First-principles data

Compound, Space group, Theory, Result
LiAg₂SO₄F, P4̄2m, r2SCAN meta-GGA, heat of formation -1.39 eV atom⁻¹
PtSe, P42/mmc, HSE06 hybrid DFT, calculated energy band gap 0.92 eV